Calculated properties

At the r²SCAN level, S_{i} migration in trimolybdenum silicide (Mo3Si) (No. 223) (at the highest saddle for diffusion in three dimensions, S next to 3 Mo and 2 Si) shows a nearest S–Mo separation of 2.19 Å, a nearest S–Si separation of 2.37 Å, a separation of the sulfur atom from the closest ideal S-neighboring molybdenum lattice site of 1.73 Å and a site-to-site distance d for the S jump of 1.88 Å.